DFT results

amorphous SiO2 with 4.1 Si-CH3 per nm², C atom (in C5H10O2; bonded to 2 O and C, and to C of the surface) of reacted tBuCOOH (turned into C6H13O2 (with CH3 from the slab, on Si)), coverage 0.69 per nm² | r2SCAN+rVV10 (remark: one small patch, and a learned potential made the glass; other products may be lower) | smallest bond length d(C–O): 1.41 Å | max. C-O bond distance: 1.43 Å | C-C bond distance: 1.55 Å | d(C_ads–C_surf): 1.51 Å | height z (z = 0 at the top heavy atom of the adsorbate-free surface): -0.4 Å
RuTi (space group #221), Cu impurity, rich limits from the elemental reference phases or the onset of spontaneous vacancy formation, neglecting secondary compound phases | PBEsol on r2SCAN geometries (remark: the same calculation in r2SCAN missed its lab check; may not be converged with the cell's size; this route is in doubt) | equilibrium activation energy for diffusion by the Ti vacancy mechanism, relative to its most stable site (Ru-rich limit): 5.32 eV | activation energy for Ti-vacancy-mediated diffusion at equilibrium under Ti-rich conditions, referenced to the most stable site: 8.52 eV
decomposition of chemisorbed or physisorbed Ir(CH₂CHCH₂) to surface-bound Ir(CH₂CHCH) and H on Al/Ir-terminated IrAl(110) | RPBE//rev-vdW-DF2 (remark: this method puts whole depositions too far uphill) | energy of reaction with all species adsorbed separately: 0.09 eV
aqueous conversion of [In(NO3)2(H2O)4]⁺ (octahedral, singlet, ligand bound by 2 O) to [In(NO3)2(H2O)4]⁺ (pentagonal bipyramidal, singlet, ligand bound by 3 O), ligand, in any protonation state: nitrate | ωB97M-V/SMD//B3LYP-D4 with no outer waters (remark: not checked against measurements) | standard Gibbs energy change at 25 °C: -9.9 kJ mol⁻¹
B1-phase Al₀.₈₃Sc₀.₁₇N with In occupying 12.5% of cation sites, cell and ions relaxed to zero stress, single Al₃₄Sc₈In₆N₄₈ SQS cell | GGA-PBEsol (remark: the same calculation in r2SCAN+rVV10 missed its lab check) | energy above the wurtzite phase: 222.8 meV per formula unit
ferroelectric orthorhombic hafnium dioxide, Si(Hf) center, charge +1, spin 1/2, about C1 symmetry, nucleus: O with 1 Si at 1.87 Å and 2 Hf at 2.10 to 2.23 Å, 2.23 Å from the atom with the most spin | DD-PBE0 on HSE06 geometries (remark: the electron may be partly the host's own) | isotropic hyperfine interaction with the oxygen-17 nucleus: -47.2 MHz | oxygen-17 anisotropic hyperfine constant b, defined by A∥ = a + 2b: -42.2 MHz | CQ(¹⁷O): -3.25 MHz | Voronoi spin population of the atom: 0.251 electrons
dissociation of adsorbed SiClI into adsorbed SiCl and adsorbed I on the Ru/Si-terminated (110) surface of CsCl-type RuSi | rev-vdW-DF2 | Si–I distance in the transition state, breaking bond: 2.65 Å | magnitude of the imaginary frequency at the transition state in the rigid-slab approximation: 22 cm^-1 | net atomic Bader charges summed over the adsorbate in the transition state: 0.11 e | ZPE correction to Ea,fwd: -0.01 eV
NiSi(010)/N/NiSi(010) sandwich (MnP-type NiSi, 3.5 N atoms per nm²), written bottom/top, parallel close-packed rows | r²SCAN (remark: this method missed its lab check; an idealized interface; the parted faces rebuild) | work of separation at the weakest cut: 2.70 J m-2
diamond (carbon), O(C) center, lowest-energy structure taken separately for each charge | DD-r2SCAN | relaxation volume in charge state -1 with the Fermi level at the valence band maximum: 4.8 Å^3 | trace of the relaxation volume tensor for q = -1, EF at the CBM: 3.9 Å^3 | lowest (most negative or least positive) strain derivative of the formation energy among defect orientations, (001) biaxial tension, charge state -1, Fermi level at the valence band maximum: -330 meV/% | largest (most positive) strain derivative of the formation energy among defect orientations, (001) biaxial tension, charge state -1, Fermi level at the valence band maximum: -91 meV/% | strain sensitivity of the defect formation energy under [110] uniaxial tensile stress, signed minimum over orientations (q = -1, Fermi level at VBM): -193 meV/% | maximum strain derivative of the defect formation energy over orientations, uniaxial tension along [110], charge state -1, Fermi level at the VBM: 71 meV/%
symmetrical Σ3 (111) tilt boundary about [1-10] in fcc copper | r²SCAN | minimum Cu-Cu distance: 2.53 Å
gaseous TiCl(OMe)3, name: chlorotrimethoxotitanium | binary-encounter-Bethe (BEB) theory on Hartree-Fock orbitals with an ωB97M-V threshold (remark: not checked against measurements; Hartree-Fock's electronic state may differ from DFT's) | total electron impact ionisation cross-section at 100 eV: 18.5 Å² | total electron impact ionisation cross-section at 200 eV: 15.3 Å² | total electron impact ionisation cross-section at 500 eV: 9.25 Å² | total electron impact ionisation cross-section at 1000 eV: 5.68 Å²
isolated neutral C–P atom pair, lowest electronic state found, interaction energy divided by the bare nuclear Coulomb repulsion | scalar-relativistic r2SCAN (remark: not checked against measurements) | ratio of the interatomic potential to the unscreened nuclear Coulomb repulsion at 0.3 Å: 0.225 | ratio of the interatomic potential to the unscreened nuclear Coulomb repulsion at 0.35 Å: 0.182 | ratio of the interatomic potential to the unscreened nuclear Coulomb repulsion at 0.4 Å: 0.147 | ratio of the interatomic potential to the unscreened nuclear Coulomb repulsion at 0.45 Å: 0.120 | ratio of the interatomic potential to the unscreened nuclear Coulomb repulsion at 0.5 Å: 0.0993 | ratio of the interatomic potential to the unscreened nuclear Coulomb repulsion at 0.6 Å: 0.0703